Simulation summary

vdW-DF-cx predicts that SbTeSe3 [P-1] has a mass per unit volume of 6.00 g/cm^3, a formation energy ΔE_cp relative to the most competing phases of 62 meV/atom and an electronic DOS g(E_F) of 0.17 per eV per atom.

G0W0 with the Wannier-Mott model (from r2SCAN) predicts that NaTlO2 [R-3m] has a lowest direct exciton energy (G0W0+BSE) of 1.94 eV.

r2SCAN meta-GGA predicts that Ca2GeO4 [Pnma] has an ε_∞ of 3.01, a lowest zone-centre optical mode frequency of 70 1/cm and a highest phonon frequency at Γ with the non-analytical term correction of 800 1/cm.

GGA-PBEsol gives Y3RuGe2 (100) [Pnma] an E_vac − E_F of 3.39 eV.

r2SCAN meta-GGA predicts that K2PaF7 [C2/c] has a bulk modulus K of 39 GPa.

r2SCAN, quasi-harmonic to first order gives Mg2Si2As3P [C2] a direction-averaged linear expansion coefficient α_L(300 K) computed with the r2SCAN functional of 4.7 10⁻⁶/K, an average linear thermal expansion coefficient from 300 to 1000 K calculated with r2SCAN of 5.6 10⁻⁶/K, a mode-averaged Grüneisen parameter at 300 K calculated with the r²SCAN functional of 0.59 and a thermal pressure coefficient αK_T at 300 K calculated with r²SCAN of 0.94 MPa/K.

r2SCAN+U predicts that CuFe2Nb3O12 [P-1] has an elastic shear modulus of 46 GPa and a tensile modulus of 120 GPa.

r2SCAN meta-GGA gives rock salt tantalum nitride a current spin polarization (I_maj − I_min)/(I_maj + I_min) of 0.00 %, a minimum plasma energy ħω_p over all directions of 10.51 eV, a maximum plasma frequency over all directions of 10.51 eV, a bulk resistivity times mean free path, ρ_0λ of 5.1 10⁻¹⁶ Ω m², a resistivity–mean free path product along the most favorable axis of 5.1 10⁻¹⁶ Ω m² and a ρ × λ (worst-case axis) of 5.1 10⁻¹⁶ Ω m².

r2SCAN+rVV10 gives ordered Sn0.5Ge0.5Se [Pmc21] an elastic shear modulus of 21 GPa and a tensile modulus of 50 GPa.

r2SCAN+rVV10 gives Cs2Ce2Te5 [Cmce] a bulk modulus K of 29 GPa.

HSE06 hybrid DFT predicts that barium copper sulfur fluoride [P4/nmm] has an atomic volume of 19.2 Å³ per atom.

r2SCAN meta-GGA predicts that Li6WO6 [R-3] (no spin) has an E_f of -2.31 eV atom⁻¹.

HSE06 hybrid DFT gives KVO2(SO4)·H2O [P21/c] an E_f of -1.73 eV atom⁻¹.

HSE06 hybrid DFT gives NaGaSnS4 [I-4] an E_f of -0.80 eV atom⁻¹.

G0W0@r2SCAN predicts that ZrNb3C4 [I4/mmm] has a G0W0 electron lifetime at 2 eV of 7.6 fs, an inelastic mean free path of electrons at 2 eV from one-shot GW of 3.2 nm, an inelastic mean free path of electrons at 5 eV from one-shot GW of 1.4 nm, an inelastic lifetime τ of 2 eV holes in the G0W0 approximation of 11.0 fs and a hole IMFP at 2 eV (G0W0) of 8.7 nm.

r2SCAN+U predicts that double perovskite Mn2FeSbO6 has a mass per unit volume of 5.88 g/cm^3 and a formation energy ΔE_cp relative to the most competing phases of 40 meV/atom. Experimentally, Mn2FeSbO6 (ilmenite type, R-3) has a density of 5.63 g/cm³.

r2SCAN meta-GGA predicts that TaIr8 [I4/mmm] has a mass per unit volume of 21.84 g/cm^3, a formation energy ΔE_cp relative to the most competing phases of 57 meV/atom, an energy of cohesion of 7.49 eV atom⁻¹ and an electronic DOS g(E_F) of 0.75 per eV per atom.

r2SCAN meta-GGA predicts that K2Mg2O3 [P21/c] has an elastic shear modulus of 38 GPa and a tensile modulus of 97 GPa.

r2SCAN meta-GGA predicts that SrMgAg2 [Pna21] has a mass per unit volume of 5.49 g/cm^3, a formation energy ΔE_cp relative to the most competing phases of 23 meV/atom, an energy of cohesion of 2.54 eV atom⁻¹ and an electronic DOS g(E_F) of 0.49 per eV per atom.

PBEsol, harmonic predicts that NaCl-type hafnium carbide has a lowest Γ-point optical phonon frequency (PBEsol, negative if imaginary) of 452 1/cm, a PBEsol maximum zone-center phonon frequency without the nonanalytic term of 452 1/cm, a PBEsol frequency of the softest cell-doubling mode (negative values denote imaginary modes) of 138 1/cm, a most negative imaginary-mode wavenumber calculated with the PBEsol functional (0 if none) of 0 1/cm, a maximum phonon frequency (PBEsol) of 696 1/cm and an average phonon frequency (PBEsol) of 366 1/cm.

r2SCAN meta-GGA predicts that CrWO4 [Cmmm] has a mass per unit volume of 7.92 g/cm^3, a formation energy ΔE_cp relative to the most competing phases of 42 meV/atom and an energy of cohesion of 6.11 eV atom⁻¹.

r2SCAN meta-GGA predicts that the (111) surface of Ti6ON2 [Pnnm] has a surface energy σ of 2.49 J m-2.

vdW-DF3-opt2 predicts that Sc2SnTe4 [C2/m] has an atomic volume of 31.6 Å³ per atom.

r2SCAN+rVV10 gives KAg2AsO4 [I-42m] an E_f of -1.17 eV atom⁻¹.

HSE06 hybrid DFT predicts that ordered CdSe0.5S0.5 [P3m1] has a calculated direct band gap of 1.70 eV.

HSE06 hybrid DFT gives BaGa(BO3)F2 [P-62c] a calculated energy gap of 7.21 eV.

AMSET without the carriers' screening of phonons (r2SCAN's bands fitted to HSE06's, with spin-orbit coupling) predicts that Ga2SiS [I-42d] has a hole mobility at 600 K (AMSET) of 22 cm²/(V s), a p-type PF_max (AMSET, 600 K) of 51.6 μW/(cm K²), an AMSET-predicted Seebeck coefficient α at n_h = 10¹⁹ cm⁻³ and T = 600 K of 534 μV/K, a figure of merit zT at 600 K and optimal hole doping, using an assumed value of κ_l of 1.56, a second-best-axis μ_p at 600 K computed with AMSET of 23 cm²/(V s) and a polar optical phonon scattering rate of holes in the pure crystal at 600 K of 87.6 per ps.

Meep, on r2SCAN+rVV10 with the gap of HSE06 gives AgBiOTe [P4/nmm] an efficiency η of a metalens zone (λ = 633 nm) of 11.6 %.

r2SCAN meta-GGA gives yttrium dodecaboride [Fm-3m] a mass per unit volume of 3.46 g/cm^3, a formation energy ΔE_cp relative to the most competing phases of -13 meV/atom, an energy of cohesion of 6.27 eV atom⁻¹ and an electronic DOS g(E_F) of 0.07 per eV per atom. In the lab, YB12 (Fm-3m) shows a density of 3.43 g/cm³ (UB12 type, X-ray density).

r2SCAN+rVV10 predicts that Al10Si2O19 [Pm] has a lattice thermal conductivity κ_a at 300 K from r2SCAN BTE calculations of 7.62 W/m-K, a lattice thermal cond. κ_latt ∥ b (T = 300 K, r2SCAN, Boltzmann eq.) of 34.06 W/m-K, a κ_L,c(300 K) from DFT (r2SCAN) + phonon BTE of 7.15 W/m-K, a Λ at κ_cum/κ_L = 0.5 (r2SCAN phonon BTE, 300 K) of 27.2 nm, an average lattice thermal conductivity κ_L at 300 K without isotope scattering (Boltzmann transport equation, r2SCAN) of 16.32 W/m-K and a fractional four-phonon contribution to the inverse lifetime of heat-carrying phonons at 300 K from Boltzmann transport theory at the r2SCAN level of 7.8 %.

Boltzmann equation in r2SCAN+rVV10 predicts that indium(III) selenide [Cc] has an off-diagonal share of the lattice thermal conductivity at 300 K from r2SCAN Boltzmann transport of 3.92 %, a κ_L anisotropy (max/min) at 300 K from the r²SCAN phonon BTE of 1.63, a lattice thermal conductivity along the least conductive direction at 300 K (BTE, r2SCAN) of 1.69 W/m-K, a mean relative spectral width of the phonon modes at 300 K from Boltzmann transport theory at the r²SCAN level of 1.60 % and an average κ_L at 300 K (BTE, r2SCAN) of 2.23 W/m-K. Experimentally, In2Se3 (α) has a thermal conductivity of 1.05 W/(m K) (300 K).

r2SCAN meta-GGA gives Ba2Ag3In2 [Cmcm] a line resistivity at 8 nm linewidth and 300 K (square cross-section, r2SCAN) of 62.2 micro-ohm cm.